DFT results

Q: What does HSE give for vysotskite (PdS) [P42/m] (+1.2% uniaxial strain along [100])?
A: The computed band gap is 0.86 eV.
As measured, PdS (P42/m) has a band gap of 1.6 eV (approximate, n-type).

Q: What does DD-RSH-CAM give for Sn3P4 [P-43m] (+1.6% biaxial strain in the (111) plane, other dimensions held)?
A: The computed band gap is 1.28 eV.

Task: estimate the evGW@r2SCAN result for MgCdZn4O6 [P3] (-1.5% (0001) biaxial strain).
Answer: computed band gap 3.29 eV

Task: estimate the HSE result for Li2LaNi [Cmcm] (lattice parameters set to Mg2LaNi values).
Answer: computed band gap 0.00 eV

Q: What does rVV10 give for Au4InSn2Sb [I4/mmm]?
A: The computed band gap is 0.00 eV.

Q: What does r2SCAN-L give for ScPt6Ag [P4/mmm]?
A: The computed band gap is 0.00 eV.

Q: What does DFT-LDA give for YScO3 [Pnma] (ε = -3% along [001], all other strain components zero)?
A: The computed band gap is 4.53 eV.
As measured, YScO3 (phase not stated) has a band gap of 5.8 eV (film, co-sputtered on Ge).

Task: estimate the r2SCAN+rVV10 result for Al4GaN4As [I-4m2] (uniaxially strained by +1.5% along [001]).
Answer: computed band gap 0.00 eV